Computed values

r2SCAN run on single oxygen vacancy with an added NH unit near the amorphous Al2O3/amorphous In3GaZn2O8 heterointerface, a-In3GaZn2O8 side of interface 1, d = 0.4 Å (remark: one site in one model; one charge is only metastable; the glass itself may hold the carrier; the passivant doesn't stay bonded at the defect; includes a wider rearrangement of the stack; its depth differs with its charge; the same calculation in HSE06 missed its lab check) finished: +4/+3 CTL referenced to the VBM of amorphous In3GaZn2O8 = -0.07 eV
r2SCAN run on Si on Hf's site near the interface of amorphous HfO2 on amorphous In3GaZn2O8, 2.5 Å into the amorphous HfO2 from interface 1, at a site bonded to 8 O (remark: one site in one model; a metastable level in HSE06; the glass itself may hold the carrier; involves a charge at which the stack's own anions bond to each other; the same calculation in HSE06 missed its lab check) finished: +2/+1 CTL referenced to the VBM of amorphous In3GaZn2O8 = 0.16 eV